Calculated properties

| crystal | space group | method | result | lab value |
|---|---|---|---|---|
| Ti2O6P | C2/m | r2SCAN+U | hole mass (at 3° from c) 2.4 m_e; hole mass (at 3° from the normal to the bc plane) 45 m_e | - |
| GaZnKF6 | Imma | DFT (r2SCAN) | hole mass (along a) 1.1 m_e; hole mass (along c) 5.0 m_e; hole mass (along b) 6.5 m_e | - |
| C12H10Cl2Cu2N2 | P2_1/c | r2SCAN+rVV10 | hole mass (along a) 4.0 m_e; hole mass (along b) 12 m_e | - |
| TiCaO3 | P2_1/c | DFT (r2SCAN) | hole mass (at 5° from the normal to the bc plane) 3.4 m_e; hole mass (along b) 5.5 m_e; hole mass (at 5° from c) 7.8 m_e | - |
| Se | C2221 | r2SCAN+rVV10 | hole mass (along c) 0.89 m_e; hole mass (along a) 0.94 m_e; hole mass (along b) 1.2 m_e | Se (trigonal, P3121): hole mass 1.4 m_e (density-of-states) |
| W2Mn2LaSr3O12 | P1 | r2SCAN+U | hole mass (at 3° from c) 4.0 m_e; hole mass (at 4° from [1−10]) 11 m_e | - |
| Rb2BeH4 | Pnma | DFT (r2SCAN) | hole mass (along a) 1.9 m_e; hole mass (along c) 6.0 m_e; hole mass (along b) 11 m_e | - |
| Ru2SeS3 | P2_1 | DFT (r2SCAN) | hole mass (at 11° from the normal to the bc plane) 2.5 m_e; hole mass (across that direction) 2.0 m_e | - |
| CrLi3H2O2 | Cmmm | DFT (r2SCAN) | hole mass (along c) 2.0 m_e; hole mass (along a) 3.8 m_e | - |
| C12H8ClN3OS | P-1 | r2SCAN+rVV10 | hole mass (at 14° from b) 15 m_e; hole mass (at 11° from the normal to the bc plane) 26 m_e | - |
| MnBi2NaO6 | R3 | r2SCAN+U | hole mass (in the ab plane) 4.1 m_e; hole mass (along c) 5.5 m_e | - |
| K4Nb8SiO18(PO4)4 | P-4m2 | DFT (r2SCAN) | hole mass (in the ab plane) 5.7 m_e | - |
| PrRbTe4 | P4/nbm | r2SCAN+rVV10 | hole mass (in the ab plane) 0.27 m_e; hole mass (along c) 27 m_e | - |
| C17H15N3S2 | P-1 | r2SCAN+rVV10 | hole mass (at 29° from [10−1]) 19 m_e; hole mass (at 17° from the normal to the ac plane) 37 m_e | - |
| OsCrKO6 | P312 | DFT (r2SCAN) | hole mass (in the ab plane) 1.6 m_e | - |
| C19H10BrCl3O | P-1 | r2SCAN+rVV10 | hole mass (at 14° from [110]) 2.1 m_e; hole mass (at 22° from the normal to the bc plane) 3.6 m_e | - |
| LuKGe2O6 | C2/c | DFT (r2SCAN) | hole mass (at 16° from [10−1]) 2.6 m_e; hole mass (along b) 3.1 m_e; hole mass (at 18° from [101]) 8.8 m_e | - |
| TaLaN3 | C2/m | DFT (r2SCAN) | hole mass (along c) 0.42 m_e; hole mass (along b) 2.4 m_e; hole mass (normal to the bc plane) 5.8 m_e | - |
| C16H10BrNO3 | P-1 | r2SCAN+rVV10 | hole mass (at 23° from [111]) 2.9 m_e; hole mass (at 17° from b) 4.8 m_e; hole mass (at 23° from [10−1]) 15 m_e | - |
| ThTl2Te3 | C2/m | r2SCAN+rVV10 | hole mass (at 11° from [101]) 0.31 m_e; hole mass (along b) 0.41 m_e; hole mass (at 13° from [10−1]) 0.49 m_e | - |
| NiCaOTe | P2_1/m | DFT (r2SCAN) | hole mass (at 2° from the normal to the bc plane) 0.34 m_e; hole mass (along b) 1.2 m_e; hole mass (at 2° from c) 4.3 m_e | - |
| SrVP2O8 | C2/m | r2SCAN+U | hole mass (along b) 3.3 m_e; hole mass (at 9° from [10−1]) 41 m_e | - |
| Cd4SeF6 | R-3m | DFT (r2SCAN) | hole mass (in the ab plane) 0.85 m_e | - |
| Bi2ZnRb2Cs2 | R-3m | r2SCAN+rVV10 | hole mass (in the ab plane) 1.7 m_e; hole mass (along c) 1.3 m_e | - |
| FeCo2NaF8 | Cmmm | r2SCAN+U | hole mass (along a) 20 m_e | - |
| HgTlKS2 | P2/c | r2SCAN+rVV10 | hole mass (at 16° from [10−1]) 0.69 m_e; hole mass (along b) 0.74 m_e; hole mass (at 22° from [101]) 0.90 m_e | - |
| NbGdNaKO5 | P4/nmm | DFT (r2SCAN) | hole mass (in the ab plane) 0.94 m_e | - |
| Ba2GdCu5S6 | C2/m | DFT (r2SCAN) | hole mass (along b) 0.52 m_e; hole mass (at 11° from the normal to the ab plane) 1.8 m_e; hole mass (at 11° from a) 3.6 m_e | - |
| δ1-ZnLiPO4 | - | DFT (r2SCAN) | hole mass (along a) 2.5 m_e; hole mass (along c) 5.4 m_e; hole mass (along b) 12 m_e | - |
| Fr2ThF6 | Immm | DFT (r2SCAN) | hole mass (along a) 3.9 m_e; hole mass (along b) 6.0 m_e; hole mass (along c) 27 m_e | - |
| Rb5BrCl4 | C2/m | r2SCAN+rVV10 | hole mass (along b) 1.8 m_e; hole mass (along a) 44 m_e | - |
| Pb2AcFeO6 | R3 | r2SCAN+U | hole mass (in the ab plane) 2.5 m_e; hole mass (along c) 1.8 m_e | - |